| Formula | Symmetry | Theory | Result |
|---|---|---|---|
| La2NiRhZn4 | Amm2 | DFT-r2SCAN | single-crystal elastic constant C44 27.1 GPa; single-crystal elastic constant C55 36.9 GPa; single-crystal elastic constant C66 64.1 GPa |
| B₃NbW | Cmcm, No. 63 | DFT-r2SCAN | single-crystal elastic constant C44 236 GPa; single-crystal elastic constant C55 256 GPa; single-crystal elastic constant C66 244 GPa |
| Ag₂InNd | Fm3̄m, No. 225 | DFT-r2SCAN | single-crystal elastic constant C11 101 GPa; single-crystal elastic constant C12 68.4 GPa; single-crystal elastic constant C44 32.8 GPa |
| anti-K2NiF4-type As₂Ca₄O | - | DFT-r2SCAN | single-crystal elastic constant C11 138 GPa; single-crystal elastic constant C12 22.4 GPa; single-crystal elastic constant C13 30.4 GPa; single-crystal elastic constant C33 119 GPa; single-crystal elastic constant C44 41.8 GPa; single-crystal elastic constant C66 43.3 GPa |
| GaGeMoO6 | P42nm | r2SCAN+U | single-crystal elastic constant C11 330 GPa; single-crystal elastic constant C12 197 GPa; single-crystal elastic constant C13 175 GPa; single-crystal elastic constant C33 485 GPa; single-crystal elastic constant C44 138 GPa; single-crystal elastic constant C66 229 GPa |
| La3BeAlS7 | P63 | DFT-r2SCAN | single-crystal elastic constant C11 108 GPa; single-crystal elastic constant C12 35.9 GPa; single-crystal elastic constant C13 38.8 GPa; single-crystal elastic constant C33 83.4 GPa; single-crystal elastic constant C44 34.0 GPa |
| AgF₆Pd | P1̄, No. 2 | DFT-r2SCAN | single-crystal elastic constant C11 56.4 GPa; single-crystal elastic constant C12 16.8 GPa; single-crystal elastic constant C13 32.4 GPa; single-crystal elastic constant C22 50.0 GPa; single-crystal elastic constant C23 31.7 GPa; single-crystal elastic constant C33 70.2 GPa |
| In₂NiYb | Cmcm, No. 63 | DFT-r2SCAN | single-crystal elastic constant C44 38.2 GPa; single-crystal elastic constant C55 66.1 GPa; single-crystal elastic constant C66 32.8 GPa |